First-principles data

tetragonal Mn2Si [#139] | r²SCAN | average volume of manganese atoms by Bader partitioning: 11.5 Å^3 | average volume of silicon atoms by Bader partitioning: 12.9 Å^3
CoAsTe [P21/c] | r²SCAN | average volume of cobalt atoms by Bader partitioning: 11.8 Å^3 | average volume of arsenic atoms by Bader partitioning: 19.2 Å^3 | average volume of tellurium atoms by Bader partitioning: 24.4 Å^3
monoclinic Pb5CdTe6 [#12] | r²SCAN+rVV10 | average volume of lead atoms by Bader partitioning: 27.5 Å^3 | average volume of cadmium atoms by Bader partitioning: 21.0 Å^3 | average volume of tellurium atoms by Bader partitioning: 39.7 Å^3
KU2(PO4)3 [R-3c] | r²SCAN+U | average volume of potassium atoms by Bader partitioning: 21.9 Å^3 | average volume of uranium atoms by Bader partitioning: 17.6 Å^3 | average volume of phosphorus atoms by Bader partitioning: 2.8 Å^3 | average volume of oxygen atoms by Bader partitioning: 18.2 Å^3
La8Rh3IrAu4 [R-3m] | r²SCAN | average volume of lanthanum atoms by Bader partitioning: 22.9 Å^3 | average volume of rhodium atoms by Bader partitioning: 30.0 Å^3 | average volume of iridium atoms by Bader partitioning: 31.9 Å^3 | average volume of gold atoms by Bader partitioning: 34.6 Å^3
tetragonal Y2HfRh5Ga2 [#127] | r²SCAN | average volume of yttrium atoms by Bader partitioning: 14.3 Å^3 | average volume of hafnium atoms by Bader partitioning: 13.7 Å^3 | average volume of rhodium atoms by Bader partitioning: 20.9 Å^3 | average volume of gallium atoms by Bader partitioning: 12.3 Å^3
rhombohedral NaLi2LaBr6 [#146] | r²SCAN+rVV10 | average volume of sodium atoms by Bader partitioning: 9.8 Å^3 | average volume of lithium atoms by Bader partitioning: 4.0 Å^3 | average volume of lanthanum atoms by Bader partitioning: 22.1 Å^3 | average volume of bromine atoms by Bader partitioning: 39.9 Å^3
tetragonal WFe3Pd12 [#123] | r²SCAN | average volume of tungsten atoms by Bader partitioning: 13.6 Å^3 | average volume of iron atoms by Bader partitioning: 11.0 Å^3 | average volume of palladium atoms by Bader partitioning: 15.5 Å^3
cubic TaVRuGa [#216] | r²SCAN | average volume of tantalum atoms by Bader partitioning: 15.0 Å^3 | average volume of vanadium atoms by Bader partitioning: 11.2 Å^3 | average volume of ruthenium atoms by Bader partitioning: 19.4 Å^3 | average volume of gallium atoms by Bader partitioning: 14.0 Å^3
tetragonal SrRuAsF [#129] | r²SCAN | average volume of strontium atoms by Bader partitioning: 17.2 Å^3 | average volume of ruthenium atoms by Bader partitioning: 18.6 Å^3 | average volume of arsenic atoms by Bader partitioning: 23.3 Å^3 | average volume of fluorine atoms by Bader partitioning: 14.3 Å^3
triclinic C4H14F6N8S2Si [#2] | r²SCAN+rVV10 | average volume of silicon atoms by Bader partitioning: 2.3 Å^3 | average volume of carbon atoms by Bader partitioning: 5.5 Å^3 | average volume of nitrogen atoms by Bader partitioning: 14.9 Å^3 | average volume of hydrogen atoms by Bader partitioning: 2.6 Å^3 | average volume of sulfur atoms by Bader partitioning: 29.4 Å^3 | average volume of fluorine atoms by Bader partitioning: 14.6 Å^3
CoNi3 [P63/mmc] | r²SCAN | average volume of cobalt atoms by Bader partitioning: 10.3 Å^3 | average volume of nickel atoms by Bader partitioning: 10.7 Å^3